Computed values

diamond-cubic germanium (#227), F-O pair (F_i–O_i), at the measured lattice, charge -1, Cs symmetry, atom: the defect's F, with 4 Ge and 1 O as neighbours; r2SCAN meta-GGA (remark: the cell may be too small); single-atom spring constant k_max along the stiffest direction with all other atoms clamped: 3.59 eV/Å²; on-site force constant along the intermediate principal axis (all other atoms fixed): 3.11 eV/Å²; on-site force constant along the softest direction (all other atoms fixed): 2.17 eV/Å²
periclase (magnesium oxide), B-N pair (B_Mg–N_O), charge 0, Cs symmetry, atom: the defect's N, with 1 B, 5 Mg and 2 O as neighbours; r2SCAN meta-GGA; single-atom spring constant k_max along the stiffest direction with all other atoms clamped: 40.0 eV/Å²; on-site force constant along the intermediate principal axis (all other atoms fixed): 17.9 eV/Å²; on-site force constant along the softest direction (all other atoms fixed): 14.1 eV/Å²
sinoite (disilicon dinitride oxide), N antisite on the O site (N_O), charge +1, Cs symmetry, atom: the defect's N, with 2 Si as neighbours; r2SCAN meta-GGA; single-atom spring constant k_max along the stiffest direction with all other atoms clamped: 43.9 eV/Å²; on-site force constant along the intermediate principal axis (all other atoms fixed): 6.03 eV/Å²; on-site force constant along the softest direction (all other atoms fixed): 4.73 eV/Å²
CuAu-type InGaAs2, S-vacancy pair (S_As–Vac_Ga), In and Ga in alternate (001) planes (the real alloy is mostly random), charge -2, Cs symmetry, atom: the defect's S, with 1 Ga and 2 In as neighbours; r2SCAN meta-GGA; single-atom spring constant k_max along the stiffest direction with all other atoms clamped: 8.49 eV/Å²; on-site force constant along the intermediate principal axis (all other atoms fixed): 8.29 eV/Å²; on-site force constant along the softest direction (all other atoms fixed): 3.16 eV/Å²